First-principles data

| compound | symmetry | method | lowest zone-center optical phonon frequency (negative if imaginary) [1/cm] |
|---|---|---|---|
| rhombohedral HfGeSi$_2$O$_8$ | R3m, No. 160 | MACE-MPA-0 (machine-learned potential) | -146.3 |